Calculated properties

Cd5HgSeTe5 [P3m1] by DD-RSH-CAM → calculated widest gap in the density of states around EF 1.122 eV, calculated E_gap (HOMO-LUMO) 1.122 eV
BaGa2Se6Si [P1] by HSE06 → calculated widest gap in the density of states around EF 3.169 eV, calculated E_gap (HOMO-LUMO) 3.169 eV; vs expt.: BaGa2Se6Si (trigonal, R3): band gap = 2.88 eV
BiIn2SbTe6, 2D slab by HSE03 → calculated widest gap in the density of states around EF 0.592 eV, calculated E_gap (HOMO-LUMO) 0.592 eV
chalcopyrite AgAlS2, aluminum-site boron, 1 in 10 by DD-PBE0 → calculated widest gap in the density of states around EF 3.395 eV, calculated E_gap (HOMO-LUMO) 3.395 eV; vs expt.: undoped AgAlS2 (chalcopyrite, I-42d): band gap = 3.13 eV
RbLiCdS2 [I-4m2] by HSE06 → calculated widest gap in the density of states around EF 3.052 eV, calculated E_gap (HOMO-LUMO) 3.052 eV
CdHgZn2Te4 [Pmm2], Mg substituting for Zn, 1 in 8 by HSE06 → calculated widest gap in the density of states around EF 1.356 eV, calculated E_gap (HOMO-LUMO) 1.356 eV
Ga4Al4NP7 [Cm], neutral O interstitial, 32-atom cell by HSE06 (remark: doubtful: the cells may differ in a second way, such as a distortion that only some of them made, so their differences needn't come from the stated change) → calculated widest gap in the density of states around EF 1.767 eV, calculated E_gap (HOMO-LUMO) 1.767 eV
chalcopyrite As2SiZn, silicon-site gallium, 25% Ga by HSE06 → calculated widest gap in the density of states around EF 1.637 eV, calculated E_gap (HOMO-LUMO) 0.000 eV; vs expt.: undoped As2SiZn (chalcopyrite, I-42d): band gap = 1.7 eV (300 K, direct)
gallium aluminum arsenide Ga2AlAs3 [C2221], gallium-site zinc (site 1 of 2), 1 in 8 by r2SCAN+SOC → calculated widest gap in the density of states around EF 1.315 eV, calculated E_gap (HOMO-LUMO) 0.000 eV
Ba6Ni2O7Si [P1], close pair by HSE06 → calculated widest gap in the density of states around EF 1.504 eV, calculated E_gap (HOMO-LUMO) 1.504 eV, total spin moment ms of the cell 6 μ_B, max. atomic spin moment ms 1.553 μ_B, pair interaction energy (negative = attractive) -2.875 eV
Al3InN3P [Pm], phosphorus-site antimony, 1 in 4 by LDA → calculated widest gap in the density of states around EF 0.637 eV
GeSi2N4 [P21/m], Ga substituting for Si (site 2 of 2), 12.5% Ga by DD-r2SCANH → calculated widest gap in the density of states around EF 3.670 eV, total spin moment ms of the cell 1 μ_B, max. atomic spin moment ms 0.527 μ_B